Computed values

At the r2SCAN+D3(BJ)-ATM level, a neutral silver-site vacancy (VAg) (site 3 of 4) in Ag4CuIn3 (space group P3m1) (supercell of 32 atoms) shows a density of electronic states g(E) within roughly 0.4 eV on either side of the Fermi level of 0.288 states/eV per atom.

At the PBEsol+SOC level, magnesium aluminate spinel (space group Fd-3m) shows a calculated largest energy gap near the Fermi level of 5.308 eV and a calculated ε(lowest unoccupied) − ε(highest occupied) of 5.308 eV.